crystal  symmetry  case  theory  remark  result
RuAl  No. 221  anti-site disordering, LRO parameter S = 0.75 (S = 1 ordered, S = 0 random), ferromagnetic starting moments, static lattice, direction-averaged  PBEsol + Kubo-Greenwood  not checked against measurements  residual resistivity ρ_↑ of the spin channel parallel to the initial magnetic moments 320 micro-ohm cm; ρ0↓ (↓ = spin antiparallel to the starting moments) 330 micro-ohm cm
bare m-ZrO2(-111) surface  -  F atom (in F3S; bonded to S, and to Zr of the surface; F-S 1.81 Å, F-surface Zr 2.29 Å) of reacted SF4 (split into F3S (on O and Zr) and F (on Zr)), adsorbate coverage of 0.75 per nm²  r2SCAN on r2SCAN+rVV10 geometries  other products may be lower  ground-state QTAIM charge of F -0.64 e; q_Bader(F) with the core hole (hole charge included) 0.02 e; Bader electron gain ΔN of the adsorbate in response to core ionization (overestimates the transferred charge) 0.26
short-circuited capacitor of orthorhombic Pca2_1 Hf0.5Zr0.5O2(001) with ZrN(001) electrodes  -  thickness: 8 cation planes, alloy: ordered, electrodes: ZrN (B1) strained to the film, model: abrupt single-domain, P reference: cubic fluorite  r2SCAN+rVV10  this method missed its lab check; includes any change in the interface's bonding  n-type SBH difference between polarization states (away from minus toward the electrode) 0.00 eV; λ_eff of the electrode/film interface 0.000 Å
single Bi atom adsorbed on monolayer 1T-PtSe2  -  prior to any reaction with the substrate  GGA-PBEsol  the same calculation in r2SCAN+rVV10 missed its lab check  Eb = E_slab + E_atom − E_slab+atom 0.88 eV
a free-standing (100) film of 6 cation layers cut from polar orthorhombic (Pca21) ZrO2  -  polar axis c, 1×2 cell, bare, doped with 1 La for Zr and 1 F for O per 51 Å² cell, dopants in the middle layers  r2SCAN+rVV10  not checked against measurements  E_sol(La), hexagonal La2O3 and HF consumed, monoclinic ZrO2 and H2O released -0.335 eV per La; magnitude of the doping-induced change in the vacuum-level step 0.28 eV
Al2O3/Si(001) interface  -  O atom (bonded to 2 Si at 1.65 to 1.67 Å with an angle of 146°; 2.0 Å from the defect's centre; 0.1 Å into the Si from the interface) at a Si dangling bond (backed by two Si and one O) with added F (charge 0; 0.2 Å into the Si from the interface) in a stack  PBEsol ΔSCF on HSE06 geometries  atoms' shifts narrowly missed their lab check; one small model of the interface  XPS binding-energy shift of O 1s from the same atom's defect-free value 0.20 eV; initial-state term of ΔEB(O 1s) relative to the same atom in the defect-free model 0.19 eV; core-hole screening contribution to the O 1s shift with respect to the same atom in the absence of the defect 0.01 eV
clean (10-10)-oriented AlN surface  -  Cl atom (bonded to 2 Al of the surface) of reacted TaCl5 (split into Cl4Ta (on Al and N) and Cl (on Al)), adsorbate coverage of 1.08 per nm²  r2SCAN ΔSCF on r2SCAN+rVV10 geometries  its lab check passed, but had no case like this; other products may be lower  EB(Cl 2p3/2) (adsorbate-free surface E_vac = 0, calibrated to one experimental line) 203.59 eV
a-InGaZnO (In:Ga:Zn = 1:1:2)  -  Ga atom (bonded to 4 O at 1.79 to 2.00 Å), defect-free, melt-quenched sample 7  r²SCAN  such values missed their lab check; a learned potential made the glass  ⁷¹Ga C_Q 27.4 MHz; asymmetry parameter η of the electric field gradient tensor 0.48
gas-phase ion-pair formation e⁻ + Me2NNH2 → NMe2⁺ (rearranged) + NH2⁻ + e⁻  -  parent molecule: 1,1-dimethylhydrazine  r2SCAN-D4//ωB97X-D3(BJ)  not checked against measurements  thermodynamic threshold energy at 0 K 7.70 eV
wurtzite ZnO  -  Cr incorporated on the Zn sublattice (CrZn), defects with charge +2 and 2 unpaired electrons, no phonon scattering by free carriers, mean over crystal directions  HSE06 (partly with r2SCAN force constants) + T-matrix and Boltzmann transport  the same calculation in r2SCAN missed its lab check on dopants that give free carriers; the defect's scattering is probably a little low; leaves out scattering by the defect's spin or reorientation  phonon thermal conductivity at room temperature and a defect density of 1 × 10¹⁷ cm⁻³ 54.1 W m⁻¹ K⁻¹; lattice component of the thermal conductivity at room temperature with 1 × 10¹⁸ defects per cm³ 53.9 W m⁻¹ K⁻¹; lattice heat conductivity for 1 × 10¹⁹ defects per cubic centimeter at room temperature 52.0 W m⁻¹ K⁻¹; lattice contribution to the thermal conductivity at room temperature with 1 × 10²⁰ defects per cm³ 40.6 W m⁻¹ K⁻¹; phonon thermal conductivity at room temperature and a defect density of 1 × 10²¹ cm⁻³ 19.9 W m⁻¹ K⁻¹
hydroxylated α-Al2O3(0001) (15.3 bridging OH/nm²)  -  surface O atom (bonded to H and 2 Al, and to Co of the adsorbate; donating 2 H bonds to O; level with the adsorbate-free surface's top heavy atom) beside the adsorbed product of the step O-H* + CoCp(CO)2 → O-Co(CO)2* + CpH, adsorbate coverage of 0.73 per nm²  r2SCAN+rVV10  the product may have lower forms  d_O-H 0.98 Å; shortest O-Al bond distance 1.88 Å; longest O–Al bond length 1.98 Å; length of the O-Co bond to the adsorbed species 1.97 Å; minimum hydrogen–acceptor distance in hydrogen bonds donated to oxygen 2.11 Å
near-interface Ge vacancy in SiO2/Ge(001)  -  7.7 Å into the Ge from interface 1, Ge coordination 4  HSE06  one site in one model; one charge is only metastable; not converged with the cell's size; this method missed its lab check  ε_vert(+1→0) − EV(Ge) -0.21 eV; E_relax after vertical transition (+1 → 0) 0.11 eV; offset ΔQ of the potential energy minima in the configuration coordinate diagram, +1/0 4.4 amu^½ Å
short-circuited metal-insulator-metal stack (metal: Mo(111), insulator: wurtzite Al0.86B0.14N(0001))  -  bcc molybdenum constrained to the film's in-plane cell, ordered alloy 8 cationic layers thick with minority cations along zigzag chains, one domain, sharp interfaces  r2SCAN+rVV10  not checked against measurements  minimum principal strain of the electrode matched to the film (tensile positive) 4.2 %; maximum in-plane principal strain applied to the electrode to match the film (positive for tension) 4.5 %
rhombohedral perovskite LaAlO3  -  Mg–N complex (MgAl–NO), charge +4, C1 symmetry, local vibrational mode: the 4th highest of 4 found about its light atoms, mostly of atoms other than the defect's N and Mg  r²SCAN  its lab check passed, but had no case like this; may lie within the host's longitudinal optical band  ²⁴Mg → ²⁶Mg isotope shift of the harmonic frequency (defect Mg atom substituted) -1.5 cm^-1
amorphous GaZnO_x (Ga/Zn = 5/1)  -  O atom (bonded to 2 Ga and 1 Zn at 1.82 to 1.98 Å), defect-free, melt-quenched sample 7  r²SCAN  such values missed their lab check; a learned potential made the glass  electric quadrupole coupling constant C_Q of the O-17 nucleus 5.55 MHz; asymmetry parameter η of the electric field gradient tensor 0.23
layered hexagonal AlN co-doped with 12.5 cat% B and 12.5 cat% Gd, held flat  -  relaxed lattice parameters and positions (zero stress), one Al36B6Gd6N48 SQS, no configurational averaging  r2SCAN+rVV10  -  mean qB(Al) 2.51 e; mean qB(Gd) 1.88 e; mean qB(B) 2.23 e; mean qB(N) -2.39 e